Calculated properties

According to r2SCAN meta-GGA, Sb replacing Cu in T′-lanthanum cuprate [I4/mmm, tetragonal] (1 in 5) has a lattice parameter a of 4.033 Å, a unit cell dimension c of 12.65 Å, an average distance from the impurity site to the 4 nearest atoms of 2.105 Å and a change in cell volume per atom of 2.344 %.
At the AM05 level, ordered Sn₀.₅Si₀.₅O₂ [C222₁, orthorhombic] shows a formation energy from the elements of -2.05 eV/atom.
At the GGA-PBEsol level, a neutral vacancy on the B sublattice (site 1 of 2) in InB₄Sb₅ [Cm, monoclinic] (30-atom cell) shows an electronic DOS in a window of about ±0.4 eV centered on the Fermi energy of 0.170 states/eV per atom.
According to PBEsol+DMFT, the (001) surface of TiSe2 [Fd-3m] (5.0 Å film) has a largest persistent d-electron local moment in the paramagnet of 0.000 μ_B and a largest instantaneous d-shell magnetic moment of 1.485 μ_B.
At the r2SCAN meta-GGA level, a neutral La-on-Mg antisite in MgLa2Ge2 [P4/mbm] (30-atom cell) shows a mean outward displacement of first-shell atoms from the defect site of 0.031 Å and a maximum atomic displacement in the host lattice of 0.087 Å.
According to SCAN0, stannite-type Cu₂ZnSiTe₄ has a calculated largest energy gap near the Fermi level of 2.025 eV and a calculated HOMO-LUMO gap of 2.025 eV. When it is measured, the band gap is 1.47 eV (tetragonal).
According to HSE06+BSE, delafossite ScAgO₂ [R3̄m, rhombohedral] has a refractive index at 589 nm including excitonic effects of 2.428.
According to HSE06 hybrid DFT, Ag₃Hg [Pm3̄m, cubic] has an electronic DOS in a window of about ±0.4 eV centered on the Fermi energy of 0.224 states/eV per atom.
According to GGA-PBEsol, Co₅CuAl₆ [Cmmm, orthorhombic] has a lattice parameter a of 4.041 Å, a b of 12.13 Å, a unit cell dimension c of 5.637 Å, a D_calc of 6.249 g/cc, a mean nearest-neighbour (NN) spacing of 2.445 Å and a shortest interatomic distance d_min of 2.430 Å.
At the TM level, MnFe3Se4F4 [P3m1] shows a net magnetization of 1.08 μB/atom.
At the r2SCAN meta-GGA level, Ba replacing La in orthorhombic lanthanum lutetium oxide (1 in 8) shows a lattice parameter a of 6.005 Å, a b of 8.387 Å, a unit cell dimension c of 5.852 Å, an average distance from the impurity site to the 8 nearest atoms of 2.841 Å and a change in cell volume per atom of 0.687 %.
According to AM05, the (010) surface of K2PdS2 [Cmc21] (5.7 Å film) has an EA of 1.38 eV.
At the TM level, the (110) surface plane of Pb₂CdSeTe₂ [C2/m, monoclinic] (12.5 Å film) shows a calculated band gap of 1.14 eV.
At the r2SCAN meta-GGA level, the (100) surface plane of IrPt [P4/nmm, tetragonal] (9.6 Å film) shows a mean nearest-neighbour (NN) spacing of 2.631 Å, a z_max − z_min of the slab's atomic positions of 7.956 Å and a shortest interatomic distance d_min of 2.575 Å.
According to PBEsol+SOC, a (110) surface slab of GdCu₂In (about 9 Å thick) has a net magnetization of 1.79 μB/atom.
At the r2SCAN meta-GGA level, CaCu₂P₂ [P4/nmm, tetragonal] shows a calculated band gap of 0.00 eV.
According to r2SCAN meta-GGA, Zn replacing Al (14-fold site) in Ru₂PtAl₃ [Cmmm, orthorhombic] (1 in 12) has a lattice parameter a of 4.190 Å, a b of 12.60 Å, a unit cell dimension c of 3.067 Å, an average distance from the impurity site to the 14 nearest atoms of 2.774 Å and a change in cell volume per atom of 0.127 %.
According to HSE12s, the (010) surface of Cs2ZnSi [Cmcm] (15.5 Å film) (remark: doubtful: it includes the strain energy of another functional's geometry) has a specific surface energy of 0.33 J m⁻².
At the vdW-DF3-opt2 level, Sr₂SiF₈ [C2/m, monoclinic] (remark: doubtful) shows a hole effective mass (harmonic mean over directions) of 2.705 mₑ.
According to DFT-LDA, Ni2AuInSb [P3m1] has an electronic DOS in a window of about ±0.2 eV centered on the Fermi energy of 0.404 states/eV per atom.
At the MS-B86bl level, the (001) surface plane of Au₃Ag₂In₂ [P1̄, triclinic] (6.6 Å film) (remark: doubtful: it includes the strain energy of another functional's geometry) shows a specific surface energy of 0.76 J m⁻².
According to GGA-PBEsol, the (100) surface plane of BeGeN₂ [Pna2₁, orthorhombic] (10.3 Å film) has a specific surface energy of 2.14 J m⁻².
According to r2SCAN meta-GGA, Sb replacing Sn (site 1 of 2) in MoPd₁₂Sn₃ [P4/mmm, tetragonal] (1 in 6) has a substitution energy E_sub of 0.61 eV.
At the GAM level, the (11-20) surface of ZrTiAs2 [P63mc] (9.2 Å film) (remark: doubtful: it includes the strain energy of another functional's geometry) shows a specific surface energy of 1.11 J m⁻².